* Pb2GeTeSe2 (C2/m): r²SCAN energy of mixing ΔE_mix (reference states: Pb2GeTe3 and Pb2GeSe3, both in space group Immm) 7.138 meV per atom